DFT results

With r2SCAN molecular dynamics, we obtain for the recoil ejection of AlO from the surface of initially bare Al(111), then modified (added O: 1.2 per nm²) (kick along the outward normal to the group AlO as a whole with ligands that it shared with its neighbours, which has 9 Al-Al and 2 O-Al bonds to the surface and whose Al lies 0.76 Å below the highest atom, 0.83 nm² cell at 0 K, one trajectory after a recoil of 11.1 eV) a ΔPE at 65.92 fs of 5.65 eV, a ΔPE at 79.43 fs of 5.95 eV, a ΔPE at 97.04 fs of 6.69 eV and a ΔPE at 114.08 fs of 7.05 eV.
With RPBE on rescaled r2SCAN geometries, we obtain for a freestanding 1.32-nm-diameter nanowire oriented along the [111] direction of cubic cobalt monosilicide [P2_13, No. 198] (98 atoms per repeat, as Co49Si49, 300 K, current along the wire) (remark: not checked against measurements) a G_ball (ΔEF = -0.2 eV) of 4.39 G₀, a G_ball (ΔEF = -0.1 eV) of 4.05 G₀, a G_ball (ΔEF = +0.1 eV) of 3.57 G₀ and a G_ball (ΔEF = +0.2 eV) of 2.70 G₀.
Calculations on the P_N–Mn_Ga center in wurtzite gallium nitride (charge 0, spin 2, about C3v symmetry, nucleus: Ga with 4 N at 1.93 to 1.98 Å, 2.86 Å from the atom with the most spin, mean of 3 alike) with r2SCAN on HSE06 geometries yield a Voronoi atomic spin population ρ of 0.004 electrons.
With RPBE, we obtain for titanium substituting for Al at the Σ3 (112)[1-10] symmetric tilt grain boundary in L1₂ Al3Sc (0.61 solute atoms per nm²) (remark: not checked against measurements) a minimum E_seg with respect to an equivalent bulk Al3Sc site (negative if bound) of -1.10 eV.
With RPBE on rescaled r2SCAN geometries, we obtain for C trapped at a vacancy of N in WN [Pm-3m] (remark: not checked against measurements) a log10 of the vacancy-to-host-atom ratio at which half of the carbon is trapped at 100 °C of -15.7, a log10 of the vacancy-to-host-atom ratio at which half of the carbon is trapped at 400 °C of -9.1 and a log10 of the vacancy-to-host-atom ratio at which half of the carbon is trapped at 800 °C of -6.0.
Calculations on an O atom (bonded to 3 Ga; 2.65 Å from the defect) at interstitial H (charge -1; as H on metal; nearest metals Ga at 1.6 Å, Ga at 2.5 Å, Ga at 3.0 Å, Ga at 3.2 Å and Ga at 3.3 Å) in Ga2O3 in the amorphous phase with LAK on r2SCAN geometries (remark: such values missed their lab check; a learned potential made the glass; usually not the lowest form at this charge; includes a lasting rearrangement of the glass) yield a ¹⁷O NMR quadrupolar coupling parameter C_Q of 4.74 MHz.
With r²SCAN, we obtain for Cd-doped BP (F-43m, 6.25% of B sites substituted, 2.7×10²¹ cm⁻³) (periodic array of neutral dopants, at the undoped r2SCAN lattice, no spin-orbit coupling) (remark: not checked against measurements; its carriers are neither clearly free nor bound; the valence band edge is ill-defined) a dopant-induced energy shift of the lowest-lying state split from the valence-band edge of -1.083 eV, a weight of the lowest split VBM level in the spectral function of 33 %, a shift caused by doping in the second lowest of the levels split from the top of the valence band of 0.709 eV and a spectral weight in the next-to-lowest level arising from valence band edge splitting of 59 %.
With HSE06 ΔSCF on r2SCAN+rVV10 geometries, we obtain for a surface Hf atom (bonded to 4 O and 4 F; 2.4 Å below the adsorbate-free surface's top heavy atom; one of 3 alike) beside intact adsorbed Sn(NMe2)4 on monoclinic HfO2(-111) fluorinated to 18.3 F atoms/nm² (coverage 0.76 per nm²) (remark: its lab check passed, but had no case like this; the surface is metastable, as it has a lower form; its calibration, in a metal, may not carry over; a bond of the surface opens; less sure for a transition metal in a compound) a binding energy Eb of the hafnium 4f7/2 level with respect to the vacuum level of the surface without adsorbates (calibrated to one measured line) of 24.74 eV.